tetragonal Cs$_{2}$TaSBr$_{5}$ [I4mm, tetragonal]
functional: r²SCAN+rVV10
electron effective mass for density of states calculations: 2.3 m_0
effective DOS N$_{c}$ (T = 300 K): 9e+19 per cm³
energy difference between the first and second conduction bands: 0.70 eV
hole effective mass m$_{p}$*: 1.9 m_0
valence band DOS mass: 4.4 m_0
effective density of states in the valence band at room temperature: 2.3e+20 per cm³

orthorhombic LaMoO$_{4}$ [Cmcm, orthorhombic]
functional: r²SCAN+U
band gap pressure coefficient: -18.1 meV/GPa
computed change in band gap per unit volumetric strain: 1.50 eV
computed a$_{V}$ (lowest direct gap): 1.54 eV
logarithmic volume derivative of the magnetic moment: 0.17
K: 82.7 GPa

monoclinic Ba$_{3}$NCl$_{3}$ [C2/m, monoclinic]
functional: r²SCAN+rVV10
effective mass of electrons: 0.48 m_0

tetragonal CsEuI$_{2}$Cl [P4/mbm, tetragonal]
functional: r²SCAN+rVV10
size of the Eu NMR quadrupolar coupling C$_{Q}$: 288 MHz
highest NQR transition frequency for Eu: 86.5 MHz
electric field gradient V$_{zz}$ at I: 7.09 ×10²¹ V/m²
EFG asymmetry parameter η at the I site: 0.70
size of the I NMR quadrupolar coupling C$_{Q}$: 118 MHz
highest NQR transition frequency for I: 32.7 MHz

orthorhombic SrHo$_{2}$S$_{4}$ [Pnma, orthorhombic]
functional: DFT (r2SCAN)
B/G: 1.84
longitudinal wave speed c$_{L}$: 4.62 km/s
transverse acoustic velocity: 2.59 km/s
mean sound velocity v$_{m}$: 2.88 km/s
Debye temperature: 297 K
κ$_{ph}$,min: 0.65 W/m-K

tetragonal Ca$_{3}$LaMg$_{4}$ [P4/mmm, tetragonal]
functional: DFT (r2SCAN)
spectral width of the hyperbolic regime: 0.00 eV
average interband ε₂ between 800 and 2500 nm: 28

orthorhombic Sr$_{3}$Ni$_{2}$Zn$_{9}$ [Immm, orthorhombic]
functional: DFT (r2SCAN)
mean atomic volume: 19.4 Å³ per atom

orthorhombic K$_{2}$MoBr$_{4}$F$_{2}$ [Fmmm, orthorhombic]
functional: hybrid DFT (HSE06)
computed smallest direct band-gap energy E$_{g}$,dir: 1.89 eV

monoclinic Ti$_{2}$VCl$_{6}$ [C2/m, monoclinic]
functional: r²SCAN+U+rVV10
mean atoms-in-molecules (AIM) basin volume for Ti: 11.6 Å3
mean atoms-in-molecules (AIM) basin volume for V: 11.3 Å3
mean atoms-in-molecules (AIM) basin volume for Cl: 27.9 Å3

tetragonal CsBaPuO$_{4}$ [I4mm, tetragonal]
functional: DFT (r2SCAN)
Pu-site μ$_{spin}$ magnitude (incl. SOC): 2.55 Bohr magnetons

hexagonal LaCu$_{2}$Zn [P6$_{3}$/mmc, hexagonal]
functional: DFT (r2SCAN)
plasma frequency: 4.88 eV
root mean square (RMS) electron velocity on the Fermi surface: 5.26 ×10⁵ m/s
ρ$_{0}$ × λ: 12.0 ×10⁻¹⁶ Ω m²
lowest plasma frequency ω$_{p}$: 3.14 eV
maximum plasma frequency: 5.55 eV
ρ × λ (best axis): 9.51 ×10⁻¹⁶ Ω m²

rhombohedral Rb$_{3}$K$_{3}$PuBr$_{8}$ [R$\bar{3}$m, rhombohedral]
functional: r²SCAN+U
magnetic moment on the plutonium atom: 5.61 Bohr magnetons

tetragonal LaIrGeSi$_{2}$ [I4mm, tetragonal]
functional: DFT (r2SCAN)
abs. cross section per particle volume (small sphere in water, 400–700 nm): 12 μm²/μm³
abs. cross section per particle volume (small sphere in water, 700–1350 nm): 4.5 μm²/μm³

orthorhombic RhCuAuZn [Pmmm, orthorhombic]
functional: DFT (r2SCAN)
electric field gradient V$_{zz}$ at Rh: -3.06 ×10²¹ V/m²
EFG asymmetry parameter η at the Rh site: 0.57
electric field gradient V$_{zz}$ at Cu: 2.32 ×10²¹ V/m²
EFG asymmetry parameter η at the Cu site: 0.33
size of the Cu NMR quadrupolar coupling C$_{Q}$: 12.4 MHz
highest NQR transition frequency for Cu: 6.30 MHz

cubic K$_{2}$LiAgF$_{6}$ [Fm$\bar{3}$m, cubic]
functional: DFT (r2SCAN)
E(VB) − E(VB−1) in the spin channel of the valence-band maximum: 0.20 eV

rhombohedral La$_{8}$CoRh$_{3}$ [R$\bar{3}$m, rhombohedral]
functional: DFT (r2SCAN)
E$_{f}$: -0.44 eV atom⁻¹